{"formula": "(100)-oriented tetragonal PoGa2Se4 surface", "sg": "No. 87", "case": "11.3 Å thick", "xc": "DFT (LDA)", "CBM depth below vacuum [eV]": 4.80}
{"formula": "(10-10)-oriented hexagonal ordered Sn0.5Ge0.5 surface", "sg": "No. 186", "case": "film thickness: 3.7 Å, termination: H", "xc": "DFT-HSE06", "CBM depth below vacuum [eV]": 3.39}
{"formula": "(11-20)-oriented rhombohedral ordered MgSe0.5Te0.5 surface", "sg": "No. 166", "case": "10.0 Å thick", "xc": "DFT (LDA)", "CBM depth below vacuum [eV]": 4.29}
{"formula": "PtSn2Nb2S10", "sg": "Cm", "case": "sheet, 1 layer", "xc": "r²SCAN+rVV10", "CBM depth below vacuum [eV]": 5.76}
{"formula": "WMoS2Te2", "case": "Se substituting for S (next to 1 Mo and 2 W) in a sheet, 1 in 12", "xc": "MS-B86bl", "remark": "doubtful", "CBM depth below vacuum [eV]": 3.24}
{"formula": "(11-20)-oriented trigonal Pb2SnS2Te surface", "sg": "No. 164", "case": "8.5 Å thick", "xc": "SG4", "CBM depth below vacuum [eV]": 3.40}
{"formula": "LuTeH", "sg": "P-6m2", "case": "(11-20) surface, 9.6 Å film", "xc": "DFT-r2SCAN", "CBM depth below vacuum [eV]": 3.26}
{"formula": "(100)-oriented orthorhombic Ba2CdSb2 surface", "sg": "No. 36", "case": "4.9 Å thick", "xc": "DFT-PBEsol", "CBM depth below vacuum [eV]": 1.57}
{"formula": "CaYAgS3", "sg": "P21/m", "case": "(100) surface, 7.3 Å film", "xc": "DFT-PBEsol", "CBM depth below vacuum [eV]": 4.18}
{"formula": "(100)-oriented α-YSF surface", "sg": "No. 129", "case": "3.7 Å thick", "xc": "SG4", "CBM depth below vacuum [eV]": 3.15}
{"formula": "(11-20)-oriented trigonal BaCu2Se2 surface", "sg": "No. 164", "case": "6.3 Å thick", "xc": "PBEsol+D3", "CBM depth below vacuum [eV]": 2.58}
{"formula": "(11-20)-oriented rhombohedral Ga3Al2P3Sb2 surface", "sg": "No. 160", "case": "8.1 Å thick", "xc": "optPBE-vdW", "CBM depth below vacuum [eV]": 4.20}
{"formula": "(001)-oriented monoclinic ordered In0.5Ga0.5S surface", "sg": "No. 15", "case": "11.9 Å thick", "xc": "DFT (LDA)", "CBM depth below vacuum [eV]": 4.00}
{"formula": "(110)-oriented monoclinic La2AgP2O surface", "sg": "No. 12", "case": "12.1 Å thick", "xc": "DFT (LDA)", "CBM depth below vacuum [eV]": 2.77}
{"formula": "CdSnSb2", "case": "(110) film, about 14 Å thick, with As for the outermost Sb", "xc": "HSEsol", "CBM depth below vacuum [eV]": 4.32}
{"formula": "(100)-oriented tetragonal AgPbSeF surface", "sg": "No. 129", "case": "12.3 Å thick", "xc": "optB88-vdW", "CBM depth below vacuum [eV]": 3.56}
{"formula": "(11-20)-oriented hexagonal ZnTe surface", "sg": "No. 181", "case": "7.1 Å thick", "xc": "DFT-HSE06", "CBM depth below vacuum [eV]": 3.86, "experimental value": "ZnTe (cubic, F-43m): electron affinity = 3.5 eV"}
{"formula": "(010)-oriented orthorhombic Ba2HfOS3 surface", "sg": "No. 71", "case": "7.5 Å thick", "xc": "HSEsol", "CBM depth below vacuum [eV]": 2.46}
{"formula": "(010)-oriented monoclinic Sc2Se3 surface", "sg": "No. 11", "case": "7.6 Å thick", "xc": "mBEEF", "CBM depth below vacuum [eV]": 4.43}
{"formula": "(001)-oriented monoclinic BaBiBO4 surface", "sg": "No. 12", "case": "12.8 Å thick", "xc": "DFT-r2SCAN", "CBM depth below vacuum [eV]": 1.55}
{"formula": "MgGaNO", "sg": "Pca21", "case": "(100) surface, 8.4 Å film", "xc": "DFT-HSE06", "CBM depth below vacuum [eV]": 2.84}
{"formula": "ZnSb2", "sg": "P43212", "case": "(001) surface, 10.5 Å film", "xc": "DFT-PBEsol", "CBM depth below vacuum [eV]": 3.71}
{"formula": "(100)-oriented tetragonal Fr2MoOCl5 surface", "sg": "No. 107", "case": "3.6 Å thick", "xc": "BEEF-vdW", "CBM depth below vacuum [eV]": 4.43}
{"formula": "(001)-oriented monoclinic RhNbO4 surface", "sg": "No. 13", "case": "12.8 Å thick", "xc": "DFT-HSE06", "CBM depth below vacuum [eV]": 5.01}